r²SCAN gives La3Ge6N11 in P4bm, #100 a ρ of 5.89 g/cm³, a decomposition energy (negative if stable) of -31 meV atom⁻¹ and an E_coh of 5.09 eV atom⁻¹.
r2SCAN+rVV10 predicts that ordered In0.75GaAl0.25Se3S2 in P2, #3 has a ρ of 4.59 g/cm³, a decomposition energy (negative if stable) of 101 meV atom⁻¹ and an E_coh of 3.36 eV atom⁻¹.
r²SCAN predicts that LiCd3 in Pm-3m, #221 has a ρ of 7.16 g/cm³, a decomposition energy (negative if stable) of 36 meV atom⁻¹, an E_coh of 1.35 eV atom⁻¹ and a total DOS at the Fermi energy of 0.33 per eV per atom.
r2SCAN+U predicts that TiTaO4 in Pc has a ρ of 7.18 g/cm³ and a decomposition energy (negative if stable) of -43 meV atom⁻¹.
r2SCAN+U predicts that Ba2CuO3 in Immm, #71 has a ρ of 6.27 g/cm³ and a decomposition energy (negative if stable) of -24 meV atom⁻¹.
r2SCAN+U gives NiCrO3 in P-1, #2 a ρ of 5.50 g/cm³ and a decomposition energy (negative if stable) of 41 meV atom⁻¹.
r2SCAN+rVV10 predicts that CsTbO2 in P63/mmc has a ρ of 7.31 g/cm³ and a decomposition energy (negative if stable) of -64 meV atom⁻¹.
r2SCAN+U predicts that HgNiO2 in R-3m, #166 has a ρ of 9.34 g/cm³ and a decomposition energy (negative if stable) of 12 meV atom⁻¹.
r2SCAN+rVV10 predicts that V2SiTe4 in P-1, #2 has a ρ of 6.26 g/cm³, a decomposition energy (negative if stable) of 67 meV atom⁻¹ and an E_coh of 3.94 eV atom⁻¹.
r2SCAN+rVV10 predicts that Ge3Se2 in P-3m1 has a ρ of 5.06 g/cm³, a decomposition energy (negative if stable) of 110 meV atom⁻¹, an E_coh of 3.59 eV atom⁻¹ and a total DOS at the Fermi energy of 0.04 per eV per atom.
r²SCAN gives ZnAl2SiN4 in I-4, #82 a ρ of 4.10 g/cm³ and an E_coh of 5.32 eV atom⁻¹.
r²SCAN predicts that SmAl2C2 in P-3m1, #164 has a ρ of 5.71 g/cm³, a decomposition energy (negative if stable) of -9 meV atom⁻¹ and a total DOS at the Fermi energy of 0.21 per eV per atom.
r²SCAN predicts that AlMoO3 in P-31m has a ρ of 4.85 g/cm³, a decomposition energy (negative if stable) of 277 meV atom⁻¹ and an E_coh of 5.88 eV atom⁻¹.
r²SCAN gives BeZrN2 in P3m1, #156 a ρ of 5.00 g/cm³, a decomposition energy (negative if stable) of 192 meV atom⁻¹ and an E_coh of 6.14 eV atom⁻¹.
r²SCAN predicts that Mg3Sb2Se6 in C2/m, #12 has a ρ of 4.82 g/cm³, a decomposition energy (negative if stable) of 84 meV atom⁻¹ and an E_coh of 3.16 eV atom⁻¹.
r2SCAN+rVV10 predicts that CoIr2SeS3 in R-3m has a ρ of 8.32 g/cm³, a decomposition energy (negative if stable) of 31 meV atom⁻¹ and an E_coh of 5.04 eV atom⁻¹.
r²SCAN gives Hf3NbB2BiS in P3m1, #156 a ρ of 10.86 g/cm³, a decomposition energy (negative if stable) of 82 meV atom⁻¹, an E_coh of 6.26 eV atom⁻¹ and a total DOS at the Fermi energy of 0.49 per eV per atom.
r²SCAN predicts that Li5Cu3Hf2Ti2O12 in C2, #5 has a ρ of 5.64 g/cm³, a decomposition energy (negative if stable) of 43 meV atom⁻¹ and an E_coh of 5.73 eV atom⁻¹.
SCAN predicts that ScRh3C in Pm-3m, #221 has a ρ of 9.11 g/cm³ and a total DOS at the Fermi energy of 0.10 per eV per atom.
r²SCAN predicts that L21 Rh2MnAl has a ρ of 8.79 g/cm³, a decomposition energy (negative if stable) of -13 meV atom⁻¹, an E_coh of 5.27 eV atom⁻¹ and a total DOS at the Fermi energy of 0.47 per eV per atom.
r2SCAN+U+rVV10 predicts that MnV5Cl12 in C2/m, #12 has a ρ of 3.11 g/cm³ and a decomposition energy (negative if stable) of 1 meV atom⁻¹.
r²SCAN predicts that Ba3SnTe4 in Pmm2 has a ρ of 5.15 g/cm³, a decomposition energy (negative if stable) of 39 meV atom⁻¹ and an E_coh of 3.93 eV atom⁻¹.
r2SCAN+rVV10 gives LiMg6ScO8 in Fm-3m, #225 a ρ of 3.59 g/cm³, a decomposition energy (negative if stable) of 27 meV atom⁻¹ and an E_coh of 5.54 eV atom⁻¹.
r²SCAN predicts that Fe5Co4Al in R-3m, #166 has a ρ of 7.91 g/cm³, a decomposition energy (negative if stable) of 9 meV atom⁻¹, an E_coh of 4.82 eV atom⁻¹ and a total DOS at the Fermi energy of 0.41 per eV per atom.
r2SCAN+U predicts that MnTi2O5 in P-1, #2 has a ρ of 4.38 g/cm³ and a decomposition energy (negative if stable) of 29 meV atom⁻¹.
r2SCAN+rVV10 gives GaAl4P5 in Cmc21 a ρ of 2.71 g/cm³, a decomposition energy (negative if stable) of 8 meV atom⁻¹ and an E_coh of 4.25 eV atom⁻¹.
r2SCAN+rVV10 predicts that CaPbSe2 in P4/mmm, #123 has a ρ of 6.09 g/cm³, a decomposition energy (negative if stable) of 16 meV atom⁻¹ and an E_coh of 4.17 eV atom⁻¹.
r²SCAN predicts that HfTaWGe in Cmcm, #63 has a ρ of 14.58 g/cm³, a decomposition energy (negative if stable) of 71 meV atom⁻¹, an E_coh of 6.97 eV atom⁻¹ and a total DOS at the Fermi energy of 0.39 per eV per atom.
r2SCAN+rVV10 gives ZnTe in P4/nmm, #129 a ρ of 5.82 g/cm³ and an E_coh of 2.49 eV atom⁻¹. In the lab, ZnTe (F-43m) shows a cohesive energy of 109 kcal/mol. In the lab, ZnTe (zincblende, F-43m) shows a density of 5.64 g/cm³.
r²SCAN gives Mo2AlGe3 in C2, #5 a ρ of 8.04 g/cm³, a decomposition energy (negative if stable) of 59 meV atom⁻¹, an E_coh of 4.56 eV atom⁻¹ and a total DOS at the Fermi energy of 0.44 per eV per atom.
r²SCAN predicts that YAu2 in I4/mmm has a ρ of 12.81 g/cm³, a decomposition energy (negative if stable) of -68 meV atom⁻¹, an E_coh of 4.57 eV atom⁻¹ and a total DOS at the Fermi energy of 0.35 per eV per atom.
r2SCAN+rVV10 gives Ag2SnTeS2 in Imm2 a ρ of 5.44 g/cm³, a decomposition energy (negative if stable) of 67 meV atom⁻¹ and an E_coh of 3.31 eV atom⁻¹.